Simulation summary

* ZnBaSb<sub>2</sub>O<sub>5</sub> (P4mm): r2SCAN magnetization M 0.0 μ_B/atom
* Bi<sub>4</sub>HgAu<sub>5</sub>Cs<sub>5</sub> (P2/c): r2SCAN magnetization M 0.0 μ_B/atom
* Ru<sub>2</sub>CaSe<sub>5</sub> (Cmc2<sub>1</sub>): r2SCAN magnetization M 0.0 μ_B/atom
* Cs<sub>2</sub>SbICl<sub>5</sub> (P4/mmm): HSEsol magnetization M 0.0 μ_B/atom
* SnAgTe<sub>2</sub> (R-3m): r2SCAN+rVV10 magnetization M 0.0 μ_B/atom
* Cu2GeTeSe2 (Imm2): r2SCAN magnetization M 0.0 μ_B/atom
* Li2PtCu (Fm-3m): r2SCAN magnetization M 0.0 μ_B/atom
* Tl2In2Se3 (P21/c): HSE06+D3 magnetization M 0.0 μ_B/atom
* FeScAsTe (P3m1): r2SCAN magnetization M 0.0 μ_B/atom
* GaSc<sub>3</sub>O<sub>4</sub> (P3): r2SCAN magnetization M 0.0 μ_B/atom
* pyrochlore Sc<sub>2</sub>Mn<sub>2</sub>O<sub>7</sub>: r2SCAN magnetization M 0.5 μ_B/atom
* Ca2Cu5N3 (Cmmm): r2SCAN magnetization M 0.0 μ_B/atom
* VMn<sub>4</sub>Cu<sub>3</sub>Te<sub>8</sub> (P-42m): r2SCAN+rVV10 magnetization M 0.0 μ_B/atom
* ZnNiTiO<sub>9</sub>P<sub>2</sub> (Pnma): r2SCAN+U (remark: the magnetic order is undecided) magnetization M 0.1 μ_B/atom
* Ga<sub>3</sub>Cr<sub>6</sub>CN<sub>2</sub> (P6<sub>3</sub>22): r2SCAN (remark: the magnetic order is undecided) magnetization M 0.0 μ_B/atom
* Pb<sub>2</sub>F<sub>3</sub> (P-3): r2SCAN+rVV10 magnetization M 0.0 μ_B/atom
* InNi<sub>3</sub>P<sub>5</sub> (Pmn2<sub>1</sub>): r2SCAN+rVV10 magnetization M 0.0 μ_B/atom
* Cu5Si3 (P-3): r2SCAN magnetization M 0.0 μ_B/atom
* Mg<sub>3</sub>La<sub>2</sub>N<sub>4</sub> (I4/mmm): r2SCAN magnetization M 0.0 μ_B/atom
* SnAlF<sub>7</sub> (Imma): r2SCAN magnetization M 0.0 μ_B/atom
* Hf2TaC2N (R-3m): r2SCAN magnetization M 0.0 μ_B/atom
* La2NbAg (P4/nmm): r2SCAN (remark: the magnetic order is undecided) magnetization M 0.3 μ_B/atom
* AlInZn<sub>3</sub>N<sub>4</sub> (P2<sub>1</sub>/c): r2SCAN magnetization M 0.0 μ_B/atom
* Os<sub>2</sub>IrO<sub>6</sub> (P4<sub>2</sub>/mnm): PBEsol magnetization M 0.0 μ_B/atom